Computed values

compound, space group, theory, λ, electron mean free path λ (300 K) [nm]
V6CN5, "Amm2, #38", DFT-r2SCAN, 0.191, 13.43